{"compound": "Ge₇Si₉", "space_group": "Pm, #6", "system": "N on the Ge site, 1b site (0.38, 0.5, 1.0)", "method": "r2SCAN with HSE06 band edges", "zero-phonon energy for hole capture at a centre of charge -1 [eV]": 0.56, "lattice relaxation energy for hole capture by the -1 charge state [eV]": 0.28, "mean phonon energy of the q → q + 1 hole-capture transition with q = -1 [meV]": 29, "lower limit on the Huang–Rhys factor for hole capture by a center of charge -1": 9.9, "classical barrier height Eb for nonradiative h⁺ capture at q = -1 [eV]": 0.07}
{"compound": "Mg₂Pt₃O₈", "space_group": "C2/m, #12", "system": "missing Mg atom, reservoirs: phases into which the host would decompose", "method": "r2SCAN with HSE06 band edges", "remark": "further charges may be stable", "formation energy (EF = Eg/2) [eV]": 1.35}